{"compound": "aqueous conversion of [Fe(C2H7O7P2)(H2O)4]²⁺ (octahedral, sextet, ligand bound by 2 phosphoryl O, protonated at alcohol O and phosphoryl O ×3) to [Fe(C2H7O7P2)(H2O)5]²⁺ (octahedral, sextet, ligand bound by 1 phosphoryl O, protonated at alcohol O and phosphoryl O ×3)", "system": "balanced by liquid water; ligand, in any protonation state: 1-hydroxyethane-1,1-diphosphonate", "method": "r²SCAN-D4/SMD//B3LYP-D4 with no outer waters", "remark": "not checked against measurements", "standard Gibbs energy change at 25 °C [kJ mol⁻¹]": 4.2}
{"compound": "β-Si3N4(0001) with 6.0 NH2 and 6.0 NH per nm²", "system": "reacted XeF2 (split into Xe (with no bond to the surface), F (with no bond to the surface) and F (on Si)), coverage 0.67 per nm²", "method": "r²SCAN on r²SCAN+rVV10 geometries", "remark": "other products may be lower", "ΔE_vac relative to the adsorbate-free surface [eV]": 1.01}
{"compound": "HfO2", "space_group": "Pca21", "system": "interstitial As", "method": "DD-RSH-CAM", "remark": "the guest may have taken a host atom's site", "As–Hf nearest-neighbour bond length for charge -3 [angstrom]": 2.46}
{"compound": "added hydrogen atom in amorphous Pd80Si20", "system": "in one cell, at the most stable site, with nearby atoms Pd 1.75, Pd 1.90, Pd 2.04, Pd 2.19, Pd 2.23 Å away", "method": "DFT-r2SCAN", "remark": "a learned potential made the glass", "ν_min of the three H modes (host fixed) [cm-1]": 337, "vibrational wavenumber of H in the frozen host (intermediate of three modes) [cm-1]": 600, "highest of the three H vibrational frequencies with host atoms fixed [cm-1]": 936}